HSE06+D3 predicts that ordered Hf₀.₅Zr₀.₂₅Ti₀.₂₅Se₂ (space group C2/m, #12) has a theoretical bandgap energy of 0.72 eV. HISS gives the (010) surface of W₃Ta (space group Immm, #71) (6.7 Å thick) a theoretical bandgap energy of 0.00 eV.